[GGA-PBEsol] CdBi2O6 [C2/m, #12]: formation energy per atom = -0.86 eV per atom